Simulation summary

Sb$_{2}$Te$_{3}$, PKA on the Te sublattice, tetradymite structure, PKA bonded to 6 Sb, 140-atom supercell at 0 K, r2SCAN+rVV10 lattice constants, recoil direction [0.61 -1 0.39 -0.08], 37° off the nearest bond direction, impact parameter 1.6 Å to the Te atom 4.0 Å ahead, single trajectory at a PKA energy of 20.6 eV by RPBE on r2SCAN geometries (remark: not checked against measurements) → energy stored in the relaxed damage 1.92 eV
HfO2, recoiling Hf atom, monoclinic baddeleyite structure, axes a < b < c, β = 99°, bonded to 7 O, 192-atom cell at 0 K, kicked about 3° off [-100], 46° from pointing at a bonded neighbour, on a line that passes 0.9 Å from the O atom 3.4 Å ahead, one trajectory after a recoil of 46.9 eV by PBEsol on r2SCAN geometries (remark: not checked against measurements) → energy stored in the relaxed damage 11.32 eV
WSe$_{2}$, PKA on the Se sublattice, 2H stacking, CN = 3 (W), 150-atom cell, 0 K, cell parameters from r2SCAN+rVV10, launched in the [-0.18 -0.82 1 0.12] direction, 50° off the nearest bond, miss distance 0.8 Å from the W atom 4.1 Å in front by r2SCAN molecular dynamics (remark: not checked against measurements) → energy stored in the relaxed damage (after a recoil of 51.4 eV) 6.88 eV
AlF$_{3}$, PKA on the F sublattice, α-AlF$_{3}$, CN = 2 (Al), 176 atoms, 0 K, knock-on ~3° from [0001], 54° from the closest bond, miss distance 0.8 Å to the F atom 4.1 Å in front, one MD run with 15.7 eV PKA energy by PBEsol on r2SCAN geometries (remark: not checked against measurements) → energy stored in the relaxed damage 5.27 eV
hexagonal SiC (space group P6$_{3}$mc, #186), PKA on the Si sublattice, 4H phase, one MD run in a 192-atom cell at 0 K, primary knock-on atom at one of the nonequivalent lattice sites with 4 carbon neighbours, launched with 42.8 eV roughly 3° from [000$\bar{1}$] and 68° from head-on with a bonded atom, its line of flight missing the carbon atom 3.1 Å ahead by 0.2 Å by PBEsol on r2SCAN geometries (remark: not checked against measurements) → energy stored in the relaxed damage 5.91 eV
AlSb (space group F-43m), recoiling Sb atom, bonded to 4 Al, 144-atom cell at 0 K, kicked about 3° off [100], 52° from pointing at a bonded neighbour, on a line that passes 2.0 Å from the Al atom 4.7 Å ahead by r2SCAN molecular dynamics (remark: not checked against measurements) → energy stored in the relaxed damage (after a recoil of 13.1 eV) 7.42 eV, energy stored in the relaxed damage (after a recoil of 14.3 eV) 7.16 eV
cubic MgO (space group Fm$\bar{3}$m, #225), PKA on the O sublattice, one simulation of a primary knock-on atom with 6 bonds to magnesium, 0 K cell of 184 atoms, launched with 42.8 eV roughly 3° off [211] and 33° from head-on toward a bonded neighbor, launch line passing 1.1 Å from the magnesium atom 1.8 Å ahead by PBEsol on r2SCAN geometries (remark: not checked against measurements) → energy stored in the relaxed damage 9.35 eV